DFT results

scandium aluminum nitride (ScAl₂N₃) [I4̄m2, #119] (-0.5% axial strain in the [110] direction) was studied in optB88-vdW, where its calculated smallest direct gap equals 2.555 eV.
Within B3LYP, zinc-blende BeSe [F4̄3m, #216] (-1.2% axial strain in the [110] direction) is found to have a calculated smallest direct gap of 6.043 eV. When unstrained BeSe (zincblende, F-43m) is measured, the smallest direct gap is 5.5 eV (direct gap at zone centre).
Within GW (G₀W₀@PBE), rock-salt MgS [Fm3̄m, #225] ((001) biaxial strain, ε = +1%) is found to have a calculated smallest direct gap of 5.122 eV.
Li2CaGeO4 [I-42m] was studied in HSEsol, where its calculated smallest direct gap equals 6.081 eV.
Within GGA-PBEsol, aluminum antimonide (AlSb) ((110) biaxial strain, ε = +3%) is found to have a calculated smallest direct gap of 0.851 eV. Measurements on unstrained AlSb (F-43m) find a smallest direct gap of 2.22 eV (300 K, optical).
Within WC, wurtzite ZnS [P63mc] (at 16 GPa) is found to have a calculated smallest direct gap of 2.788 eV. As measured, ZnS (2H, P63mc) at ambient pressure has a band gap of 3.91 eV (2 K, gap at Gamma).
InAlPAs [Pmm2, #25] (ε_biax = -1.5% in the (001) plane, all other strains zero) was studied in HSE06@PBE, where its calculated smallest direct gap equals 1.995 eV.
InBPSb [R3m, #160] was studied in r2SCAN+rVV10, where its calculated smallest direct gap equals 0.827 eV.